| Crystal | Space group | System | Method | Remark | Result |
|---|---|---|---|---|---|
| PtNiPdSi2 | Pmc21 | -1.2% biaxial strain in the (100) plane | rev-vdW-DF2 | - | electronic density of states near the Fermi level (within about 0.2 eV) 0.146 states/eV per atom |
| Ni4Pt3Co | Imm2 | - | GGA-PBEsol | - | magnetic moment 0.72 μ_B/atom |
| ilmenite-type VCuO3 | R-3 | - | EV93 | - | calculated bandgap energy 0.77 eV |
| Cd2Sn2Se3Te | C2/m | at 0.5 GPa | GGA-PBEsol | - | mean atomic volume 25.3 A^3/atom |
| GaLiCl3Br | P1 | - | GGA-PBEsol | - | isotropic shear modulus μ (Hill approximation) 2.79 GPa; E_Hill 7.07 GPa; Hill-averaged Poisson ratio 0.266; isotropic aggregate V_P 1.848 km/s; v_t (polycrystal) 1.044 km/s |
| Ni2PdPt2Fe5 | P4/mmm | +2.4% biaxial strain in the (100) plane | BLYP | - | electronic density of states near the Fermi level (within about 0.2 eV) 0.703 states/eV per atom; spin polarization near the Fermi level -53.98 %; largest local magnetic moment (spin contribution) 2.820 μ_B |
| SnAl2ZnN4 | Pm | Pm order with 62% unlike pairs | AFQMC | - | atomisation energy per atom 4.721 eV/atom |
| VPt2TeSe5 | Cm | - | WC | - | formation energy per atom -0.39 eV/atom |
| C12H8AgN5O3 | C2 | at 1 GPa | HSE06+D3(BJ) | - | calculated smallest direct gap 3.199 eV; harmonic mean of the directional hole effective masses 4.041 m_e |
| NiRh2Al3 | P-3m1 | - | PET-OMat-S (machine-learned potential) | - | formation energy per atom -0.90 eV/atom |
| Ir4ScMg | F-43m | - | r2SCAN meta-GGA | - | mean atomic volume 16.5 A^3/atom |
| ordered W0.6Mo0.4 | Fmmm | -0.75% uniaxial strain along [001] | GGA-PBEsol | doubtful | E_strain 1.025 meV atom⁻¹ |
| PdCoFe10 | C2/m | -1% uniaxial strain along [010] | r2SCAN meta-GGA | - | calculated bandgap energy 0.00 eV |
| Cu2Pd3 | R-3m | - | r2SCAN+SOC | - | electronic density of states near the Fermi level (within about 0.2 eV) 0.960 states/eV per atom |
| BaSrPCl | R3m | - | GGA-PBEsol | doubtful | harmonic mean of the directional hole effective masses 0.838 m_e |
| Mg5SnSe4Te2 | P3m1 | - | HSE06 hybrid DFT | - | calculated bandgap energy 1.58 eV |
| GaTi2C MAX phase | P63/mmc | +2.4% uniaxial strain along [0001] | GGA-PBEsol | - | electronic density of states near the Fermi level (within about 0.2 eV) 0.338 states/eV per atom; E_strain 5.886 meV atom⁻¹; stress along the uniaxial loading direction (positive for tension) 6.020 GPa |
| GaNaTe2 | P-4m2 | +0.5% biaxial strain in the (001) plane | HSE06 hybrid DFT | - | strain along the (001) plane normal -0.392 % |
| Mg2Al2CdS6 | C2/m | - | GGA-PBEsol | - | formation energy per atom -1.11 eV/atom |
| VTiZr2S8 | P-3m1 | at 2 GPa | r2SCAN+D3(BJ) | - | largest local magnetic moment (spin contribution) 1.302 μ_B |
| VWB4 | Pmmm | -1% uniaxial strain along [100] | HISS+SOC | - | electronic density of states near the Fermi level (within about 0.2 eV) 0.284 states/eV per atom; E_strain 1.684 meV atom⁻¹; stress along the uniaxial loading direction (positive for tension) -6.580 GPa |
| PdNi2Co3FeMn | C2/m | - | r2SCAN meta-GGA | - | electronic density of states near the Fermi level (within about 0.4 eV) 0.649 states/eV per atom; spin polarization near the Fermi level -55.90 %; largest local magnetic moment (spin contribution) 3.702 μ_B; total-energy difference E − E(ordered P-1) -1.491 meV atom⁻¹ |
| Zn3Cu2Mn3 | Immm | - | GGA-PBEsol | - | mean atomic volume 12.5 A^3/atom |
| Cu3FeF7 | Cmmm | - | TPSS | doubtful: the cells may be in different spin or electronic states, so their differences needn't come from the stated change | magnetic moment 0.55 μ_B/atom |
| Ni3B2 | Immm | +1% uniaxial strain along [001] | PET-OMat-S (machine-learned potential) | - | mean atomic volume 8.6 A^3/atom |
| In3HgIr4 | P4/mmm | - | MACE-MPA-0 (machine-learned potential) | doubtful: it relaxed to a cell whose proportions differ from the given one's by over 8% | wavenumber of the lowest-lying optical phonon at the Brillouin zone centre (negative if imaginary) 67.17 1/cm |
| RhAu | I41/amd | on the lattice of RhNi | GGA-PBEsol | - | calculated bandgap energy 0.00 eV |
| GaNiPdHf | F-43m | - | r2SCAN meta-GGA | - | formation energy per atom -0.61 eV/atom |
| AlIn2NAs2 | Imm2 | - | GGA-PBEsol | - | v_t (polycrystal) 2.304 km/s; Debye temperature Θ_D from the average sound velocity 278.8 K |
| PbMgSSe | P-6m2 | +0.8% biaxial strain in the (0001) plane | PET-MAD-S 1.6+D3(BJ) (machine-learned potential) | - | E_strain 1.019 meV atom⁻¹; average in-plane normal stress (+ tensile, − compressive) 0.876 GPa |
| Ba4Ge2N4Br2ICl | P1 | - | MACE-MPA-0 (machine-learned potential) | without LO-TO splitting | maximum zone-center phonon frequency (no LO-TO splitting) 869 1/cm |
| SnPbCd2Br4I4 | P-1 | +0.75% biaxial strain in the (100) plane | r2SCAN+rVV10 | - | average electron effective mass 0.37 m_e |